Simulation summary

With DD-PBE0 on HSE06 geometries, we obtain for In on Hf's site next to Zr on Hf's site in monoclinic HfO2 [P21/c] (charge 0, spin 1/2, about C1 symmetry, nucleus: Zr with 7 O at 2.02 to 2.27 Å, part of the defect, 3.87 Å from the atom with the most spin) a quadrupole interaction constant eQV_zz/h for zirconium-91 of -27.5 MHz and an atomic spin population (Voronoi partitioning) of -0.001 electrons. Calculations on CH3OH adsorbed on Mo(321) precovered with 1.8 acac per nm² (1.67 nm² cell, acac: acetylacetonate) with rev-vdW-DF2 (remark: this method missed its lab check on clean surfaces; the layer has a lower arrangement that the search missed) yield an adsorption energy ΔE_ads (exothermic negative) of -1.08 eV. With HSE06+D3(BJ), we obtain for a near-interfacial H_i defect in the a-Al2O3/single-layer MoS2 heterostructure (2.4 Å into the amorphous Al2O3 from interface 1, bonded to 1 O at charge +1, bonded to 1 H at charge -1, Fermi level at the VBM of monolayer MoS2, against H2 molecules) (remark: one site in one model; not checked against measurements) an E_f (q = 0) of 2.21 eV. With RPBE on rescaled r2SCAN geometries, we obtain for the Ga–O complex, with Ga substituting for Si and O sitting off-center in the Ni vacancy, in orthorhombic NiSi (nickel monosilicide) [Pnma] (MnP prototype, 96-site cell, pair distance d = 1.96 Å vs 2.36 Å between their ideal sites, no host neighbors in common, O 2-fold coordinated by Si) (remark: not checked against measurements; may include binding to the vacancy beside O) a pair binding energy (positive when binding is favorable) of -0.202 eV. Calculations on an In atom (bonded to 6 O; to 5 O without the defect; 2.73 Å from the defect) at interstitial H (charge +1; as a hydroxyl; nearest metals Zn at 2.4 Å, Ga at 2.5 Å, In at 2.7 Å, In at 2.7 Å and In at 3.0 Å) in amorphous In-Ga-Zn oxide (In:Ga:Zn = 5:1:6) with HSE06 on r2SCAN geometries (remark: such values missed their lab check, which had only other elements; a learned potential made the glass; includes a lasting rearrangement of the glass) yield a quadrupole coupling constant C_Q of ¹¹⁵In of -108 MHz. With r²SCAN, we obtain for a Zn atom (neighbours O at 1.93, 1.94 and 2.05 Å; H at 1.62 Å; nearest metal Ga at 3.11 Å; 1.62 Å from the defect) at an O vacancy holding one H (charge -1; as H on metal; the missing O was bonded to 2 Ga and 1 Zn; nearest metals Ga at 1.5 Å, Ga at 1.7 Å, Zn at 2.3 Å, Ga at 3.2 Å and Ga at 3.3 Å) in amorphous In-Ga-Zn oxide (In:Ga:Zn = 1:3:2) (remark: such values missed their lab check; a learned potential made the glass; metals trap two of the electrons, and in HSE06 such forms are almost never as stable as charge +1) a ⁶⁷Zn quadrupole coupling constant (C_Q) of 23.4 MHz and an asymmetry parameter η of the electric field gradient tensor of 0.43. Calculations on an O vacancy in the interfacial region between HfO2 and the Ga-terminated GaAs(001) substrate (2.3 Å into the amorphous HfO2 from interface 2, the lower cation-terminated (001) face of GaAs against HfO2, at a site bonded to 3 Hf) with TASK (remark: one site in one model; one charge is only metastable; the defect moves or rebonds away from this site; not converged with the cell's size; a lower structure may be missing; the same calculation in HSE06 missed its lab check) yield a (+2/0) charge transition level above the VBM of GaAs of 2.39 eV. Calculations on the band of the rock of CH3 bonded to C (mixed with the rock of CH2 bonded to C and N; the lower in wavenumber of 2 such; 2 modes per cell) at the reacting site after the step N-H* + Hf(NEtMe)4 → N-Hf(NEtMe)3* + HNEtMe on AlN(10-10), with one NH2 on each top Al and one H on each top N (0.9 nm² cell) with GGA-PBEsol (remark: the product may have lower forms) yield an intensity-weighted mean harmonic frequency of 753 1/cm.